Within r2SCAN+rVV10, La-substituted rutile TiO2 (8-f.u. supercell, 2 La_Ti, 1 oxygen vacancy) ((101) film strained to lattice-match MoO2, minimum-energy configuration among those sampled, P1 space group, ideal rutile coordinate system) (remark: this method missed its lab check; the rutile cell is probably only metastable; the rutile cell is partly reconstructed; for one orientation of the dopants; the film keeps a shear from its dopants' order; r2SCAN+rVV10 missed a lab check of how strain shifts anatase's soft mode; undoped rutile TiO2 comes out much too soft) is found to have a soft-mode frequency along the b axis of 105 cm^-1.
Within r2SCAN+rVV10, rutile-type TiO2 with 1 substitutional Sr on the Ti sublattice and 2 interstitial H per 16-formula-unit cell (most stable of the configurations tested, unstressed P1 structure, axes as in ideal rutile with a ≤ b) (remark: this method missed its lab check; the rutile cell can't hold a distortion that may lower it; undoped rutile TiO2 comes out much too soft) is found to have a soft-mode frequency along the b axis of 176 cm^-1 and a proportion of the ionic dielectric response along b arising from the soft phonon of 0.11.